First-principles data

With HSE06, we obtain for an O vacancy with added H near the interface of amorphous SiO2 on amorphous InGaZnO4 (5.6 Å into the amorphous SiO2 from interface 1) (remark: one site in one model; the passivant doesn't stay bonded at the defect; an unsure charge correction; its depth differs with its charge; not checked against measurements) a binding energy with respect to atomic H (positive = exothermic binding) at E$_{F}$ = E$_{V}$ of amorphous InGaZnO$_{4}$ of 5.39 eV and a H binding energy with E$_{F}$ at midgap of a-InGaZnO$_{4}$ (free-atom reference, positive = bound) of 4.08 eV.
Calculations on a missing gallium atom with added H near the interface of amorphous Al$_{2}$O$_{3}$ on amorphous InGaZnO$_{4}$ (2.2 angstroms inside the InGaZnO$_{4}$ (amorphous) from interface 1) with HSE06 (remark: one site in one model; includes a wider rearrangement of the stack; the passivant doesn't stay bonded at the defect; its depth differs with its charge; not checked against measurements) yield a H binding energy at fixed charge state q = +3 (free-atom reference, positive = bound) of 3.95 eV, a H binding energy at fixed charge state q = +2 (free-atom reference, positive = bound) of 4.99 eV, a H binding energy at fixed charge state q = +1 (free-atom reference, positive = bound) of 4.24 eV and a H binding energy with E$_{F}$ at midgap of a-InGaZnO$_{4}$ (free-atom reference, positive = bound) of 4.61 eV.
With r2SCAN, we obtain for a Ga dangling bond (backed by two As and one O) with added H near the interface of Al2O3 on cation-terminated In0.5Ga0.5As(001) (0.3 Å into the In0.5Ga0.5As from interface 2, the lower cation-terminated (001) face of In0.5Ga0.5As against Al2O3) (remark: one site in one model; a lower structure may be missing; not checked against measurements) a H binding energy at fixed charge state q = 0 (free-atom reference, positive = bound) of 3.02 eV, a H binding energy E$_{b}$ (free-atom reference, E$_{F}$ at the In$_{0.5}$Ga$_{0.5}$As VBM, positive = bound) of 2.15 eV, an E$_{bind}$(H) (isolated-atom reference, exothermic positive, E$_{F}$ at midgap of In$_{0.5}$Ga$_{0.5}$As) of 2.25 eV and a hydrogen binding energy referenced to the isolated atom in the n-type limit (Fermi energy at the CBM of In$_{0.5}$Ga$_{0.5}$As, positive if favorable) of 2.35 eV.
With r2SCAN, we obtain for an O dangling bond (backed by one Si) with added H near the interface of SiO2 on the polar faces of 4H-SiC (3.3 Å deep in amorphous SiO$_{2}$ measured from interface 1, SiO$_{2}$ on the (0001) Si face of 4H-SiC) (remark: one site in one model; a lower structure may be missing; the same calculation in HSE06 missed its lab check) a H binding energy at fixed charge state q = 0 (free-atom reference, positive = bound) of 5.52 eV, a binding energy relative to an isolated H atom (positive if bound) with the Fermi level at the 4H-SiC valence band maximum of 5.52 eV, an energy cost of removing the bound H as a free atom with E$_{F}$ at mid-gap of 4H-SiC of 4.81 eV and a binding energy relative to an isolated H atom with the Fermi level at the conduction band minimum of 4H-SiC (positive = bound) of 3.51 eV.